DFT results

* cubic Cs$_{3}$Sb (Fm-3m), ε = +2.4% along [110], all other strain components zero: DFT (PBE) (remark: doubtful) hole conductivity effective mass (directional harmonic mean) 0.705 mₑ
* antifluorite Li2Te (Fm-3m), at 2 GPa: TASK hole conductivity effective mass (directional harmonic mean) 0.545 mₑ
* Mg2Cd4S3Se3 (P3m1): WC hole conductivity effective mass (directional harmonic mean) 0.371 mₑ
* monoclinic MoS$_{2}$Se$_{2}$W (Cm), uniaxial [001] strain of +1.2%: DFT (PBE) hole conductivity effective mass (directional harmonic mean) 0.720 mₑ